With DFT (PBEsol), we obtain for ScZrS in P4/nmm, tetragonal a calculated band gap of 0.00 eV.
With HSE06 hybrid DFT, we obtain for V2Ni8AlGa in P-1, triclinic an energy of formation of -0.23 eV per atom.
Calculations on Ag2SnS2Te in Cmc21 with DFT (PBEsol) yield a bulk modulus of 53 GPa.
Calculations on a neutral Pt vacancy in pyrite-type PtP2 in Pa-3 (24-atom cell, P-rich) with r2SCAN meta-GGA yield a defect formation energy of 4.49 eV.
With HSE06 hybrid DFT, we obtain for Ag substituting for Pd in MgPd2Au5 in Pbam (1 in 8) a density of states within about 0.4 eV of the Fermi level of 0.218 states/eV per atom.
With DFT (PBEsol), we obtain for Rh2As2TeSe in P21, monoclinic (remark: doubtful) a static permittivity of 29.6.
With HSE06 hybrid DFT, we obtain for A15 wolfram(311) (4.4 Å film) a work function of 4.26 eV. In experiments on W (bcc, Im-3m), the work function is 4.5 eV (single crystal, (311) face, probe-hole field emission microscopy).
Calculations on cadmium at the aluminum position (site 2 of 2) in Ga2Al3N5 in Imm2, orthorhombic (1 in 15) with optB86b-vdW yield a net spin moment of the cell of 0.964 μB and a largest spin moment on one atom of 0.113 μB.
Calculations on As substituting for Si in Ge11Si in C2 (1 in 4) with SevenNet-l3i5 (machine-learned potential) yield a substitution energy of 0.16 eV.
With DFT (PBEsol), we obtain for ScAl2N3 in Cm, monoclinic a calculated widest gap near the Fermi level of 3.470 eV and a calculated gap between filled and empty levels of 3.470 eV.
Calculations on Mn2Fe2Co(010) in Fmmm, orthorhombic (5.9 Å film) with DFT (PBEsol) (remark: doubtful) yield a density of states within about 0.2 eV of the Fermi level of 1.290 states/eV per atom, a spin polarisation near the Fermi level of 10.83 % and a largest spin moment on one atom of 2.806 μB.
Calculations on indium at the tin position in MgCd3Sn2O8 in Imm2, orthorhombic (1 in 4) with HSE06 hybrid DFT yield a calculated widest gap near the Fermi level of 1.678 eV, a calculated gap between filled and empty levels of 0.000 eV, a net spin moment of the cell of 1 μB and a largest spin moment on one atom of 0.198 μB.
Calculations on Mg4Zn4SeTe7 in Pmm2, orthorhombic with r²SCAN+D3(BJ)-ATM yield an energy of formation of -0.81 eV per atom.
Calculations on Pb3Sn2S3Se2 in Cm, monoclinic with HSE06 hybrid DFT yield a calculated widest gap near the Fermi level of 0.338 eV and a calculated gap between filled and empty levels of 0.338 eV.
Calculations on yttrium at the silver position in L1₂-ordered Pt3Ag (12.5% Y) with optB88-vdW yield a density of states within about 0.4 eV of the Fermi level of 0.919 states/eV per atom.
With r2SCAN meta-GGA, we obtain for the (010) surface of Pd3As2 in Ibam (5.1 Å film) a work function of 4.37 eV.
Calculations on a neutral gold vacancy (2-fold site) in ScAuOSe in P21, monoclinic (32-atom cell) with HSE06 hybrid DFT (remark: doubtful) yield a calculated widest gap near the Fermi level of 1.255 eV and a net spin moment of the cell of 1 μB.
With r2SCAN meta-GGA, we obtain for LaScZn2 in P4/mmm a volume of 22.1 Å³ per atom.
Calculations on the (001) surface of Rh3Ni2CuAl6 in C2/m (6.2 Å film) with r²SCAN+rVV10 yield a work function of 4.96 eV.
Calculations on the (11-20) surface of Mg4Pt2GaSi in P-6m2 (8.6 Å film) with r2SCAN meta-GGA yield a mean distance to the nearest neighbour of 2.598 Å, a distance between the film's outermost nuclei of 6.893 Å and a shortest distance between two atoms of 2.323 Å.
Calculations on the (010) surface of Ba4SbBr5 in C2/m (7.4 Å film) with HSE06 hybrid DFT yield a surface energy of 0.35 J/m².
Calculations on Al substituting for Sn in ScPdCuSn in F-43m (1 in 8) with HSE06 hybrid DFT yield a density of states within about 0.4 eV of the Fermi level of 0.281 states/eV per atom.
Calculations on Ca substituting for Sr in SrZn2Al6 in P4/mmm (1 in 4) with r2SCAN meta-GGA yield a lattice constant a of 4.086 Å, a lattice constant c of 9.833 Å, a mean distance from the doped site to its 16 nearest neighbours of 3.344 Å and a change in volume per atom of -1.055 %.
With HSE06 hybrid DFT, we obtain for a (0001) film of NbRu3 (about 9 Å thick, with Pt for the outermost Ru) a calculated band gap of 0.00 eV.
Calculations on the (100) surface of FeSO4 in Pmn21 (5.9 Å film) with r2SCAN meta-GGA (remark: not the ground state) yield an ionization potential of 5.44 eV.
Calculations on Ta2CuCo3Al3 in Amm2 with mBEEF (remark: doubtful: it includes the strain energy of another functional's geometry) yield an energy of formation of -0.31 eV per atom.
With HSE06 hybrid DFT, we obtain for CrSeBr (chromium selenide bromide) in Pmmn, orthorhombic a net moment of 1.00 μB per atom.
With HISS, we obtain for Rb2SnBr2Cl4 in I4/mmm, tetragonal a highest zone-centre vibration of the computed cell of 310.8 cm⁻¹ and an energy of mixing from Rb2SnBr6 and Rb2SnCl6 in the Fm-3m structure of 4.203 meV/atom.
Calculations on Y4Ag4SeS3Te4 in Pm, monoclinic with r²SCAN+D3(BJ) yield a mean electron mass of 0.62 electron masses.
Calculations on NaNdSe2 in R-3m with HSE06 hybrid DFT yield a net moment of 0.75 μB per atom.
Calculations on the (110) surface of TaNbGe4 in C2/m (9.4 Å film) with TM (remark: doubtful: it includes the strain energy of another functional's geometry) yield a surface energy of 2.06 J/m².
Calculations on a neutral gold vacancy in Sr2PtAuN in P4/mmm, tetragonal (30-atom cell, from the pure elements) with LAK (remark: doubtful: it includes the strain energy of another functional's geometry) yield a defect formation energy of 1.50 eV.